Simulation summary

compound  space group  system  theory  remark  result
NbTaLu2O8  P2, no. 3  Nb_Lu^0 (site 2 of 2), 24 atoms per supercell, pure elements as reference  PBE  doubtful: it includes the strain energy of another functional's geometry  formation energy 4.77 eV
Al4GaInN6  Cm, no. 8  -  PBEsol  doubtful  hole mass (harmonic mean over directions) 0.890 m_e
NiFe2  -  (10-10) thin film, thickness ≈ 10 Å, indexed as {211} in the underlying cubic cell, Ru substituted for the outermost Fe  LDA  -  density of states within about 0.2 eV of the Fermi level 1.562 states/eV per atom; spin polarisation near the Fermi level -15.89 %; largest spin moment on one atom 2.466 μB
Sr4Al6O13  I-43m  -  PBEsol  -  volume 16.2 Å³ per atom
SnZrS4  P2/m, no. 10  free-standing 2D crystal, 1L  PBEsol  doubtful: the gap is so narrow that the bands may be crossed or inverted  calculated smallest direct gap 0.726 eV
ZnS2  Pa-3  (001) surface, 12.0 Å film  PW91  -  electron affinity 3.71 eV
Ti3HfN2  Amm2, no. 38  (010) face, 3.5 Å thick layer  PBEsol  -  surface energy 2.41 J/m²
AlPd  -  (110) thin film, about 9 Å thick, with magnesium in place of the outermost aluminum  PBEsol  -  mean distance to the nearest neighbour 2.558 Å; height between the outermost atoms 7.039 Å; distance from a replaced site to the nearest atom of the rest of the film 2.678 Å